Calculated properties

Formula; Symmetry; Case; Functional; Substitution energy E_sub [eV]
NaN3; R-3m; C substituting for N (4-fold site), 1 in 39; DFT (PBEsol); 3.1
Hf2Ge; I4/mcm; point defect Y_Hf, site fraction 1/16; SevenNet-l3i5 (machine-learned potential); 0.3
Pt6Ga8Ge; R-3; point defect Fe_Pt, site fraction 1/12; DFT (PBEsol); 1.0
Zr2PdAu; P4/mmm; point defect Hg_Au, site fraction 1/8; HSE06 hybrid DFT; 0.6